According to DD-RSH-CAM with spin-orbit coupling, NaPbI3 (R3c) has a computed DD-RSH-CAM Eg(min. direct) − Eg(fundamental) of 0.00 eV. At the r2SCAN+rVV10 level, HgPt(CN)2 (Amm2) shows an E_f of 0.3 eV/atom. According to rev-vdW-DF2, LiPSn (R-3m, No. 166) has a magnetic moment of 0.0 μB/atom. According to DFT-r2SCAN, sodalite-type B3C3La has a magnetic moment of 0.0 μB/atom. At the DFT-PBE level, cesium metavanadate (Pbcm, No. 57) shows a density ρ of 3.36 g/cc, a ΔE vs. competing phases of -41 meV per atom and a cohesive energy of 5.48 eV/atom. According to DFT-r2SCAN, CoGeMg (Imma, No. 74) has a maximum local magnetic moment of 1.00 μB, a spontaneous magnetization of 0.25 T, an absolute DOS spin polarization at EF of 24 % and an energetic preference for ferromagnetism over the lowest-lying alternative ordering of 4.4 meV per magnetic atom. According to DFT-HSE06, BrF3Si (Aem2, No. 39) has a computed bandgap energy of 6.7 eV. At the DFT-PBE level, CdMnO3 (R-3) shows a magnetic moment of 0.0 μB/atom. At the r2SCAN+U level, Br6CsMoV (P3m1, No. 156) shows an E_f of -1.3 eV/atom. At the DFT-r2SCAN level, EuVHO2 (P4/mmm) shows an E_f of -2.3 eV/atom. According to r2SCAN+U, F2LiO4PV (P-1, No. 2) has a density ρ of 2.44 g/cc and a ΔE vs. competing phases of 22 meV per atom. At the DFT-HSE06 level, titanium dioxide(B) shows a computed Eg (direct) of 4.58 eV. Experimentally, TiO2 (anatase, I41/amd) has a smallest direct gap of 3.5 eV. At the DFT-HSE06 level, Fe2O9Sr3Te (P-3c1, No. 165) shows an E_f of -2.2 eV/atom. According to DFT-r2SCAN, N2NbU (R-3m, No. 166) has an E_f of -1.4 eV/atom. At the DFT-r2SCAN level, B4CeIr4 (P42/n, No. 86) shows a density ρ of 13.58 g/cc and a total density of states (TDOS) at EF of 0.72 per eV per atom. At the DFT-r2SCAN level, thorium disilicide (I41/amd, No. 141) shows a G of 44 GPa and a modulus of elasticity in tension of 117 GPa. According to r2SCAN+U+rVV10, Be2I6Mn (Ibam, No. 72) (remark: the magnetic order is undecided) has a maximum local magnetic moment of 4.50 μB, a spontaneous magnetization of 0.00 T and an energetic preference for ferromagnetism over the lowest-lying alternative ordering of 0.0 meV per magnetic atom. At the DFT-PBE level, Ni7Pd (P4/mmm) shows a μ_0M (PBE) of 0.65 T. According to r2SCAN+rVV10, YTaBr8 (I-4) has an E_f of -1.3 eV/atom. According to r2SCAN+D4, F11O2P3 (P1, No. 1) (non-spin-polarized) has a density ρ of 2.34 g/cc. According to HSEsol, MgRbSb (P63/mmc, No. 194) has an E_f of -0.6 eV/atom. According to DFT-PBE, PtTa (Pmma, No. 51) has a density ρ of 18.93 g/cc, a cohesive energy of 7.46 eV/atom and a total density of states (TDOS) at EF of 0.84 per eV per atom. According to the RPA on formation and cohesion (on PBEsol's orbitals), low-pressure magnesium boron nitride has a RPA formation energy of -0.98 eV/atom and a RPA atomization energy per atom of 4.42 eV/atom. At the DFT (LDA) level, Ni3ScTh6 (P63mc, No. 186) shows a volume of 23 Å^3/atom. According to DFT-r2SCAN, LiCuMn2N2 (Pm) has an E_f of -0.2 eV/atom. According to DFT-PBE, CuMnS2 (Pna21, No. 33) (non-spin-polarized) has a volume of 17 Å^3/atom. At the DFT-r2SCAN level, hafnium dodecaboride (Fm-3m, No. 225) shows an E_f of -0.2 eV/atom. According to r2SCAN+rVV10, Bi2Hf3Lu2S12 (C2/m, No. 12) has a computed bandgap energy of 1.5 eV. According to DFT-r2SCAN, Ge2LaPd2 (I4/mmm, No. 139) has a magnetic moment of 0.0 μB/atom. According to DFT-r2SCAN, B4Mn2Ta (Immm, No. 71) has a magnetic moment of 0.7 μB/atom. According to r2SCAN+U+rVV10, manganese oxyhydroxide (Cc, No. 9) has an E_f of -1.7 eV/atom. Measurements on MnO(OH) (monoclinic, P21/c) find a formation enthalpy of -577 kJ/mol (298 K). According to r2SCAN+U, lithium iron(III) oxide (Fd-3m, No. 227) has a density ρ of 4.31 g/cc and a ΔE vs. competing phases of 28 meV per atom. As measured, LiFeO2 (cubic, Fm-3m) has a density of 4.368 g/cm³ (single crystal).